When the (101) surface of AuCuIn4 (P4/mmm) (11.1 Å film) is calculated with r2SCAN+D4, the E$_{vac}$ − E$_{F}$ is 4.18 eV. We ran HSE06 on Mg2C3 (C2/m) and found that its calculated largest gap near E$_{F}$ is 2.332 eV and its calculated E$_{gap}$ (HOMO-LUMO) is 2.332 eV. We ran PBEsol on a Cd-on-In substitution in ordered Hf$_{0.5}$Zr$_{0.5}$In$_{0.5}$Al$_{0.5}$ (P4mm) (substituted fraction x = 1/8) and found that its density of states within about 0.4 eV of the Fermi energy is 0.670 states/eV per atom. When neutral As on the In site (site 4 of 6) in In$_{6}$P$_{3}$AsSb$_{2}$ (Pm) (relative to the pure elements, supercell of 24 atoms) is calculated with r2SCAN, the formation energy E$_{f}$ is 1.87 eV.